Calculations on B2 HgMn (under biaxial strain of -3% in the (111) plane) with PBE yield a lattice constant a of 3.268 Å, a density of 12.18 g/cm³, a mean distance to the nearest neighbour of 2.797 Å, a shortest distance from Mn to its first shell of neighbours of 2.797 Å, a longest distance from Mn to its first shell of neighbours of 2.928 Å and a strain normal to the (111) plane of 2.168 %. In the lab, unstrained HgMn (CsCl type, Pm-3m) shows a = 3.314 Å (powder, 291 K, X-ray diffraction).

With PBEsol, we obtain for ordered Ga0.5Al1.5O3 (R3, #146) (+1% [0001] uniaxial strain) an energy relative to the unstrained cell of 0.956 meV/atom and a uniaxial stress, positive in tension of 3.725 GPa.

Calculations on Cl2Sr (Pnnm, #58) with PBEsol yield a mean distance to the nearest neighbour of 2.872 Å, a lattice constant a of 6.629 Å, a lattice constant c of 4.442 Å and a mean distance from the Sr site to its 6 nearest neighbours of 2.876 Å.

With PBE, we obtain for NbO5W (Amm2, #38) (in the unit cell of RuWO5) a density of states within about 0.2 eV of the Fermi level of 0.359 states/eV per atom.